Calculated properties

- Rb2HgO2 (I4/mmm), (110) surface, 11.6 Å film: PBEsol surface energy 0.2 J m⁻²
- K2LiNiF6 (Fm-3m), Cs substituting for K, 1 in 6: r2SCAN (remark: doubtful: the cell isn't fully relaxed) electronic density of states near the Fermi level (within about 0.4 eV) 0.152 states/eV per atom, electron spin polarization in an energy window around E<sub>F</sub> 19.68 %, total magnetization of the cell 4.239 μB, max. atomic spin moment m<sub>s</sub> 2.066 μB
- SnCs<sub>2</sub>Br<sub>2</sub>Cl<sub>4</sub> (I4/mmm, No. 139), bromine-site iodine (IBr), 1-in-8 replacement: r2SCAN+D3(BJ) (remark: doubtful: it includes the strain energy of another functional's geometry) substitutional energy 0.6 eV
- ZnSn<sub>4</sub>MgO<sub>6</sub> (Cm, No. 8), atomically thin sheet, 2L: HISS calculated minimum direct band gap 2.442 eV
- CuNiTa (P-6m2, No. 187), (11-20)-oriented surface, 4.1 Å thick: rMS-RPBEl work function Φ 4.5 eV
- CoMn<sub>2</sub>O<sub>6</sub>, neutral cobalt on the manganese site (CoMn) in a sheet, cell size N<sub>atoms</sub> = 27: PBEsol (remark: not the ground state; doubtful: the moment doesn't fit the electron count, so bands are partly filled on this k-mesh) electronic density of states near the Fermi level (within about 0.4 eV) 0.636 states/eV per atom, electron spin polarization in an energy window around E<sub>F</sub> -1.22 %, total magnetization of the cell 15.97 μB, max. atomic spin moment m<sub>s</sub> 2.510 μB
- Sr3Pd3Si (P-1), neutral Pd vacancy (next to 2 Pd), 28-atom cell, from the pure elements: HSE06 (remark: doubtful: it includes the strain energy of another functional's geometry) energy of formation 1.5 eV
- Sr3Al2Sn2 (Immm), (100) surface, 8.9 Å film: rev-vdW-DF2 (remark: doubtful: it includes the strain energy of another functional's geometry) surface energy 0.9 J m⁻²